Calculated properties

At the rev-vdW-DF2 level, the reaction Al(CH3CH(CH2)CH3)(Me-amd)* → Al(Me-amd)* + CH3CH(CH2)CH3* on Al/Rh-terminated RhAl(110) (Me-amd: N,N'-dimethylacetamidinate) shows a TS Al···C distance (bond cleavage) of 2.62 Å, a magnitude of the TS imaginary frequency with the slab atoms held fixed of 53 cm-1, a q_Bader(ads) at the TS of 0.91 e and a zero-point energy correction to the forward activation energy of -0.01 eV.
At the rev-vdW-DF2 level, the reaction Al(CH3)* → Al* + CH3* on Al/Sc-terminated Al3Sc(111) precovered with 9.5 C per nm² (1.16 nm² cell) (remark: the layer has a lower arrangement that the search missed; the barrier may be far too high, as the path may not begin at the reactant's lowest pose; the surface itself rearranges; may include a further rebuilding of the surface) shows a TS Al···C distance (bond cleavage) of 2.55 Å, a magnitude of the TS imaginary frequency with the slab atoms held fixed of 90 cm-1 and a zero-point energy correction to the forward activation energy of -0.03 eV.
According to rev-vdW-DF2, the reaction Al(Me-amd)(CH3)2* → Al(Me-amd)(CH3)* + CH3* on Ru(0001) (Me-amd: N,N'-dimethylacetamidinate) has a TS Al···C distance (bond cleavage) of 3.22 Å, a magnitude of the TS imaginary frequency with the slab atoms held fixed of 137 cm-1, a q_Bader(ads) at the TS of -0.15 e and a zero-point energy correction to the forward activation energy of -0.05 eV.
According to rev-vdW-DF2, the reaction Al(CH3)(Cp)* → Al(Cp)* + CH3* on Al-terminated γ-TiAl(110) has a TS Al···C distance (bond cleavage) of 2.56 Å, a magnitude of the TS imaginary frequency with the slab atoms held fixed of 58 cm-1, a q_Bader(ads) at the TS of -0.96 e and a zero-point energy correction to the forward activation energy of -0.01 eV.
According to rev-vdW-DF2, the surface reaction AlH(CH3)Cl_ads → AlHCl_ads + CH3_ads at the Al/Ir-terminated (110) surface of IrAl has a TS Al···C distance (bond cleavage) of 2.72 Å, a magnitude of the TS imaginary frequency with the slab atoms held fixed of 178 cm-1, a q_Bader(ads) at the TS of 0.37 e and a zero-point energy correction to the forward activation energy of -0.04 eV.
According to rev-vdW-DF2, the reaction Al(CH3)2ClF* + TaF4* → Ta(CH3)F4* + Al(CH3)ClF* on Al-terminated Al3Ta(110) (remark: the saddle is only one stage's, and another may be higher; the barrier may be too low, as DFT didn't follow the whole path; DFT didn't follow the whole path) has a TS Al···C distance (bond cleavage) of 2.44 Å, a C···Ta distance in the TS geometry (bond making) of 2.29 Å, a magnitude of the TS imaginary frequency with the slab atoms held fixed of 77 cm-1, a q_Bader(ads) at the TS of -2.48 e and a zero-point energy correction to the forward activation energy of 0.01 eV.
At the rev-vdW-DF2 level, the reaction Al(C2H5)2(EtCp)* → Al(C2H5)2* + (EtCp)* on Al/Co-terminated CoAl(110) shows a TS Al···C distance (bond cleavage) of 3.11 Å, a magnitude of the TS imaginary frequency with the slab atoms held fixed of 69 cm-1, a q_Bader(ads) at the TS of -0.43 e and a zero-point energy correction to the forward activation energy of -0.07 eV.
At the rev-vdW-DF2 level, *Al(CH2CHCH2) → *Al + *CH2CHCH2 on NiAl(110), Al/Ni-terminated (remark: the saddle has no imaginary mode on a rigid slab) shows a TS Al···C distance (bond cleavage) of 3.17 Å, a q_Bader(ads) at the TS of -0.09 e and a zero-point energy correction to the forward activation energy of -0.05 eV.
At the rev-vdW-DF2 level, Al(CH3CH(CH2)CH3)3Br* + TiBr3* → Al(CH3CH(CH2)CH3)2Br* + Ti(CH3CH(CH2)CH3)Br3* on the Al-terminated Al3Ti(110) surface shows a TS Al···C distance (bond cleavage) of 3.15 Å, a C···Ti distance in the TS geometry (bond making) of 3.44 Å, a magnitude of the TS imaginary frequency with the slab atoms held fixed of 25 cm-1, a q_Bader(ads) at the TS of -1.78 e and a zero-point energy correction to the forward activation energy of 0.03 eV.
At the rev-vdW-DF2 level, the reaction Al(CH3CH(CH2)CH3)2(EtCp)* → Al(CH3CH(CH2)CH3)(EtCp)* + CH3CH(CH2)CH3* on Al-terminated RuAl(100) shows a TS Al···C distance (bond cleavage) of 2.55 Å, a magnitude of the TS imaginary frequency with the slab atoms held fixed of 47 cm-1, a q_Bader(ads) at the TS of -1.84 e and a zero-point energy correction to the forward activation energy of 0.01 eV.
At the rev-vdW-DF2 level, the reaction Al(CH3)3Cl* + Cu* → Al(CH3)2Cl* + Cu(CH3)* on Cu(111) (remark: the saddle is only one stage's, and another may be higher; DFT didn't follow the whole path) shows a TS Al···C distance (bond cleavage) of 3.48 Å, a C···Cu distance in the TS geometry (bond making) of 1.96 Å, a magnitude of the TS imaginary frequency with the slab atoms held fixed of 42 cm-1, a q_Bader(ads) at the TS of -0.05 e and a zero-point energy correction to the forward activation energy of 0.04 eV.
According to rev-vdW-DF2, the reaction AlH(CH3)2Cl* → AlH(CH3)Cl* + CH3* on Al-terminated θ-CuAl2(001) has a TS Al···C distance (bond cleavage) of 2.78 Å, a magnitude of the TS imaginary frequency with the slab atoms held fixed of 75 cm-1, a q_Bader(ads) at the TS of -1.36 e and a zero-point energy correction to the forward activation energy of 0.00 eV.